First-principles data

Nb2Hf2C3 (I4/mmm) was studied in r2SCAN meta-GGA, where its DOS within ~0.2 eV of E_F equals 0.589 states/eV per atom, its isotropic shear modulus μ (Hill approximation) equals 128.7 GPa, its Hill Young's modulus E_H equals 326.1 GPa, its elastic stiffness c11 equals 401.4 GPa, its elastic stiffness c12 equals 171.7 GPa and its elastic stiffness c13 equals 124.5 GPa.
α-Zr (P63/mmc) (+2% biaxial strain in the (0001) plane, other dimensions held) was studied in DFT (PBEsol), where its DOS within ~0.2 eV of E_F equals 1.014 states/eV per atom, its average electron speed at the Fermi level equals 2.880 10⁵ m/s, its isotropically averaged Drude plasma energy equals 3.983 eV, its basal-plane Drude plasma energy ħω_p equals 3.872 eV, its Drude plasma energy ħω_p along the c axis equals 4.198 eV and its directionally averaged resistivity–mean free path product equals 13.80 10⁻¹⁶ Ω m².